Simulation summary

Q: What does hybrid DFT (HSE06) give for orthorhombic AgAsNa₂ in Cmcm?
A: The calculated bandgap is 1.25 eV.

Q: What does DFT (r2SCAN) give for hexagonal Al₃MnNbSc in P6₃mc?
A: The modulus of rigidity is 89 GPa and the Young's modulus is 212 GPa.

Q: What does DFT (r2SCAN) give for a (121) slab of orthorhombic Al₂CaS₄ in Fddd?
A: The surface energy γ is 0.53 J/m2.

Q: What does hybrid DFT (HSE06) give for monoclinic N₂O₁₁Ti₇ in C2/m?
A: The net magnetization is 0.00 μB per atom.

Q: What does DFT (r2SCAN) give for monoclinic Be₅Cu₁₂Ge₆PbSe₂₄ in C2?
A: The net magnetization is 0.00 μB per atom.

Task: estimate the DFT (r2SCAN) result for tetragonal C₂IrLa in P4₁.
Answer: bulk modulus K 168 GPa

Q: What does DFT (r2SCAN) give for a (001) slab of orthorhombic AlMn in Pmma?
A: The surface energy γ is 1.57 J/m2.

Q: What does DFT (r2SCAN) give for a (011̄2) slab of trigonal BiO₂Y₂ in P3̄m1?
A: The surface energy γ is 0.88 J/m2.